DFT results

Compound & Symmetry & Functional & Conduction-band effective mass [m0] \\
\hline
tetragonal InAl$_3$Sb$_2$As$_2$ & P-4m2, tetragonal & PBE+D3(BJ) & 0.09 \\